{"compound": "PbLa2O4", "space_group": "No. 227", "method": "DD-RSH-CAM", "theoretical smallest direct gap [eV]": 4.782}
{"compound": "Y3CoAl3Si2", "space_group": "P-62m", "method": "SevenNet-0 (machine-learned potential)", "energy of formation [eV per atom]": -0.69}
{"compound": "Au2Cu", "space_group": "No. 69", "system": "I4mm order", "method": "GGA-PBEsol", "remark": "doubtful: two programs disagree under PBEsol", "reflectance at 589 nm [%]": 63.45, "refractive index at 589 nm": 1.389, "refractive index at 193 nm": 1.475}
{"compound": "HfZrTaNbSn2", "space_group": "No. 5", "method": "r2SCAN meta-GGA", "volume [Å³ per atom]": 21.0}
{"compound": "Sc5RhAu4", "space_group": "No. 123", "method": "r2SCAN meta-GGA", "density of states within about 0.2 eV of the Fermi level [states/eV per atom]": 0.609}
{"compound": "MgCd3Se3Te", "space_group": "No. 156", "method": "PET-OMAD-S+D3(BJ) (machine-learned potential)", "bulk modulus [GPa]": 50}
{"compound": "In3B5N5P3", "space_group": "No. 156", "method": "r²SCAN+D4", "density of states within about 0.4 eV of the Fermi level [states/eV per atom]": 0.303}
{"compound": "C6H10Te6", "space_group": "No. 5", "system": "at 6 GPa", "method": "HSE06+D3(BJ)", "volume [Å³ per atom]": 12.3}
{"compound": "Ca2NiN2", "space_group": "No. 12", "system": "+0.5% uniaxial strain along [010]", "method": "r2SCAN meta-GGA", "longest distance from Ni to its first shell of neighbours [Å]": 1.898}
{"compound": "LiYTi2O6", "space_group": "No. 146", "system": "+0.5% uniaxial strain along [11-20]", "method": "r2SCAN meta-GGA", "remark": "doubtful", "hole mass (harmonic mean over directions) [m_e]": 6.378}
{"compound": "TaWZr2S8", "space_group": "No. 156", "method": "r²SCAN+D3(BJ)", "volume [Å³ per atom]": 20.5}
{"compound": "FeGa", "space_group": "No. 221", "method": "rev-vdW-DF2", "density of states within about 0.2 eV of the Fermi level [states/eV per atom]": 1.195, "mean Fermi velocity [10⁵ m/s]": 2.724, "spin polarisation near the Fermi level [%]": -72.47, "shear modulus (Hill average) [GPa]": 84.36, "Young's modulus (Hill average) [GPa]": 220.0, "elastic constant C11 [GPa]": 249.0}